We ran DFT-HSE06 on a germanium-for-phosphorus substitution (GeP) (4-fold site) in CsCd$_{4}$P$_{3}$ (P4/mmm) (substituted fraction x = 1/12) and found that its computed E$_{gap}$ (HOMO-LUMO) is 0.000 eV and its largest local magnetic moment (spin contribution) is 0.238 μB.